At the rev-vdW-DF2 level, BeCl2 in Fm-3m shows a ΔH_f of -0.6 eV atom⁻¹. In experiments on BeCl2 (β), the formation enthalpy is -496 kJ/mol (single crystal, 298 K).
At the PBEsol level, AuSn8Sb in #21 (remark: doubtful: it includes the strain energy of another functional's geometry) shows a ΔH_f of 0.0 eV atom⁻¹.
According to LAK, SnSi2Ge3 in #9 has a ΔH_f of 0.1 eV atom⁻¹.
At the MACE-MPA-0 (machine-learned potential) level, WC-type TaN shows a ΔH_f of -1.1 eV atom⁻¹. Experimentally, TaN (phase not stated) has a formation enthalpy of -252.4 kJ/mol (298 K).
According to PBE, TbMnB4 in Pbam has a ΔH_f of -0.6 eV atom⁻¹.
At the PBE level, Hf2ZrO6 in #164 shows a ΔH_f of -3.4 eV atom⁻¹.
According to PBEsol, TiTaNb2Ru8 in #160 has a ΔH_f of -0.1 eV atom⁻¹.
According to PET-OMat-S (machine-learned potential), BeCd2ZnSe4 in #25 has a ΔH_f of -0.6 eV atom⁻¹.
At the LDA level, Sn2GeSiO8 in #65 (remark: doubtful: it includes the strain energy of another functional's geometry) shows a ΔH_f of -2.1 eV atom⁻¹.
According to TPSS, YAlGe in #63 (remark: doubtful: it includes the strain energy of another functional's geometry) has a ΔH_f of -0.7 eV atom⁻¹.
At the PBEsol level, Al4PAs2Sb in #25 shows a ΔH_f of -0.4 eV atom⁻¹.
At the LDA level, PtAgIr3 in #160 shows a ΔH_f of 0.2 eV atom⁻¹.
At the PET-MAD-S 1.6+D3(BJ) (machine-learned potential) level, Mg5Zn3Se6Te2 in #1 (ordering with P1 symmetry, 54% of pairs unlike) shows a ΔH_f of -1.1 eV atom⁻¹.
According to MACE-MPA-0 (machine-learned potential), ScIn2P2As in #187 (remark: doubtful: it includes the strain energy of another functional's geometry) has a ΔH_f of -0.2 eV atom⁻¹.
At the MACE-MPA-0+D3(BJ) (machine-learned potential) level, SrTiO3 in R3m shows a ΔH_f of -3.4 eV atom⁻¹. Measurements on SrTiO3 (Pm-3m) find a formation enthalpy of -1672.4 kJ/mol (298 K).
According to LDA, Sn3Si2C in #119 has a ΔH_f of 0.5 eV atom⁻¹.
According to PBE, ZrSnTe4 in #115 (remark: doubtful: it includes the strain energy of another functional's geometry) has a ΔH_f of -0.3 eV atom⁻¹.
At the PBE level, TmCr5In in #194 shows a ΔH_f of 0.2 eV atom⁻¹.
According to PET-OMat-S (machine-learned potential), Sr2GaAl2Ge in #25 has a ΔH_f of -0.4 eV atom⁻¹.
According to PBEsol, BAlAsSb in #160 has a ΔH_f of 0.1 eV atom⁻¹.
According to PBEsol, B8N7P in #6 has a ΔH_f of -1.0 eV atom⁻¹.
At the PET-OMat-S (machine-learned potential) level, In7P5As2 in Imm2 (Imm2 order with 29% unlike pairs) shows a ΔH_f of -0.2 eV atom⁻¹.
At the PBE+D3(BJ) level, Nb2WMoS8 in Pmm2 shows a ΔH_f of -1.1 eV atom⁻¹.
At the LDA level, TaVW2S8 in #25 (remark: doubtful) shows a ΔH_f of -1.2 eV atom⁻¹.
According to PBE, MnFe2Ni3 in P4/mmm has a ΔH_f of 0.0 eV atom⁻¹.
According to MACE-MPA-0 (machine-learned potential), Mg4SSeTe2 in #160 has a ΔH_f of -1.1 eV atom⁻¹.
According to r2SCAN, Mg4ZnSe5 in #12 (remark: doubtful: it includes the strain energy of another functional's geometry) has a ΔH_f of -1.3 eV atom⁻¹.
At the SCAN level, In6MoO12 in #148 shows a ΔH_f of -1.9 eV atom⁻¹.
According to r2SCAN+D4, Al5P3As2 in #160 has a ΔH_f of -0.7 eV atom⁻¹.
According to optB88-vdW, Ga2SeS in P-6m2 (remark: doubtful: it includes the strain energy of another functional's geometry) has a ΔH_f of -0.7 eV atom⁻¹.
According to SevenNet-l3i5 (machine-learned potential), Hf3ZrSe8 in #121 has a ΔH_f of -1.1 eV atom⁻¹.
According to PBEsol, YSi2TaO8 in #119 has a ΔH_f of -3.1 eV atom⁻¹.